Simulation summary

compound & space group & case & method & remark & bulk modulus [GPa] \\
\hline
Rb2GeH5F & I4mm, No. 107 & keeping the Rb2SiH5F lattice & PET-MAD-S 1.6 (machine-learned potential) & - & 20 \\
Ti2ZrC & P63/mmc, No. 194 & - & r2SCAN meta-GGA & - & 127 \\
ZrSe2 & R-3m, No. 166 & - & DFT-LDA & - & 35 \\
NiAu7 & I4/mmm, No. 139 & - & EAM (force field) & doubtful & 169 \\
BaPd2Ga & Pmmn, No. 59 & - & GGA-PBEsol & - & 56 \\
TiCoCu & I4mm, No. 107 & - & MACE-MPA-0 (machine-learned potential) & - & 172 \\
LuTaO4 & Cmc21 & - & GGA-PBEsol & - & 107 \\
Ta2Mn4GeSi & P4/mmm & - & HSE06 hybrid DFT & doubtful: it relaxed to a cell whose proportions differ from the given one's by over 8% & 110 \\
Yb4P2O & I4/mmm & - & MACE-MPA-0 (machine-learned potential) & - & 85 \\
Ca3Cu7MgZn & R-3m, No. 166 & R-3m-ordered, unlike-pair fraction 100% & PET-OMat-S (machine-learned potential) & - & 63 \\
Hf3NiO & Cmcm, No. 63 & keeping the Hf3NiN lattice & GGA-PBEsol & - & 178 \\
Cu2CdSiSeS3 & P1, No. 1 & - & SevenNet-l3i5 (machine-learned potential) & - & 66 \\
NbW5Mo & Fmm2, No. 42 & - & GGA-PBEsol & - & 295 \\
MgSn3N4 & Pm-3m, No. 221 & - & r2SCAN meta-GGA & - & 168 \\
MnHg3Se4 & P-43m, No. 215 & - & GGA-PBEsol & - & 53 \\
Mn3Ir & P63/mmc, No. 194 & under an applied pressure of 2 GPa & r2SCAN meta-GGA & - & 333 \\